Calculated properties

Calculations on a (0 1 0)-oriented Cd3S2Se surface (Imm2, orthorhombic) (d_slab = 6.3 Å) with r²SCAN yield an IP of 5.9 eV.
Calculations on a nanosheet of Mo2NbReS8 with GGA-PBEsol yield an EA of 4.3 eV.